surface composed of H–Si–NH–Si–Cl dimers
functional: Quantum ESPRESSO (PBE, equivalent core)
Si 2p shift of the right atom: 1.47 eV

LaScSe3 in Pnma, no spin
functional: r2SCAN+rVV10
formation energy: -2.19 eV/atom

TlSbO₃ in #148
functional: rev-vdW-DF2
net magnetic moment: 0.00 μB/atom

GaN containing the Cd–P defect complex
functional: HSE06 momentum matrix elements and transition energies
radiative electron capture coefficient: 0.518 10⁻¹³ cm³/s

silver tetrathiotungstate(001) slab in #121
functional: r2SCAN+rVV10
ionization energy: 5.82 eV

SmErRh₂Ga₄ in #38
functional: r²SCAN
formation energy: -0.84 eV/atom

LaAg₂Si₂(112) slab in #139
functional: GGA-PBE
work function: 4.04 eV

Rh₃Cd₂Ge in #65
functional: r²SCAN
density: 10.87 g/cm³
energy above competing phases: -22 meV/atom
cohesive energy: 4.07 eV/atom
states at Fermi level: 0.29 per eV per atom